Computed values

dimer-reconstructed Si(100)-(2×1) surface with each dimer atom capped by one H, etch step (*Ge)2(*SiH)SiF + HF(g) + H2O(g) → (*Ge)2SiF2 + *SiH2 + H2O(g) (HF breaking the Si-Si dimer bond, with H2O as the proton's relay; Ge in place of two of the site's Si neighbours), 1.18 nm² surface cell by transition-state theory on rev-vdW-DF2//r2SCAN+rVV10 (remark: r2SCAN+rVV10 missed its lab check on barriers) => log10 of the rate constant of crossing the barrier in s⁻¹ (from the adsorbed state, 25 °C) -5.5, log10 of the rate constant of crossing the barrier in s⁻¹ (from the adsorbed state, 250 °C) 1.6, log10 of the rate constant of crossing the barrier in s⁻¹ (from the adsorbed state, 600 °C) 5.3
otherwise Cl-covered Si(001) with a (2×1) reconstruction, reaction Cl* + H* → HCl(g) (recombinative desorption) at the two atoms of one dimer (Si-Cl and Ge-H), 2.36 nm² surface cell by transition-state theory on RPBE//r2SCAN+rVV10 (remark: r2SCAN+rVV10 missed its lab check on barriers; the products lie above the transition state) => log10 of the rate constant of crossing the barrier in s⁻¹ (400 °C) -0.7, log10 of the rate constant of crossing the barrier in s⁻¹ (600 °C) 2.5, log10 of the rate constant of crossing the barrier in s⁻¹ (800 °C) 4.6, log10 of the rate constant of crossing the barrier in s⁻¹ (1000 °C) 6.0
alpha-cristobalite SiO$_2$ (101) surface, single silanol coverage 4.9 /nm², reaction Ge-O-H* + Hf(NMe2)4 → Ge-O-Hf(NMe2)3* + HNMe2 (next cycle's ligand exchange; following O-H* + GeCl4 → O-GeCl3* + HCl and then O-GeCl3* + H2O → O-GeCl2(OH)* + HCl and then O-GeCl2(OH)* + H2O → O-GeCl(OH)2* + HCl and then O-GeCl(OH)2* + H2O → O-Ge(OH)3* + HCl; the grafted Ge is bonded to one O of the surface), 1.63 nm² surface cell by transition-state theory on r2SCAN+rVV10 (remark: this method missed its lab check on barriers; a barrierless path may exist; a lower path may exist) => log10 of the rate constant of crossing the barrier in s⁻¹ (from the adsorbed state, 100 °C) 11.3, log10 of the rate constant of crossing the barrier in s⁻¹ (from the adsorbed state, 200 °C) 11.7, log10 of the rate constant of crossing the barrier in s⁻¹ (from the adsorbed state, 300 °C) 12.0, log10 of the rate constant of crossing the barrier in s⁻¹ (from the adsorbed state, 400 °C) 12.2